{"compound": "the gas-phase protolysis TaH3F2 + H2 → TaH4F + HF", "method": "ωB97X-D3(BJ)", "Ta-F distance (reacting bond in the first reactant) [Å]": 1.86, "Ta-F Mayer bond order (reacting bond in the first reactant)": 1.06, "Hirshfeld charge on the Ta in the first reactant [e]": 0.73, "H-H distance (reacting bond in the second reactant) [Å]": 0.76, "H-H Mayer bond order (reacting bond in the second reactant)": 1.00}
{"compound": "wurtzite AlN", "system": "defect pair of a substitutional Ti impurity at the Al site and a substitutional Sc impurity at the Al site, charge 0, spin 1/2, about Cs symmetry, nucleus: Al with 4 N at 1.87 to 1.90 Å, 3.16 Å from the atom with the most spin, mean of 2 alike", "method": "DD-PBE0 on HSE06 geometries", "remark": "the isotropic part lacks core polarization", "isotropic ²⁷Al hyperfine coupling a [MHz]": 14.0, "axial ²⁷Al hyperfine coupling b (A∥ = a + 2b) [MHz]": 1.12}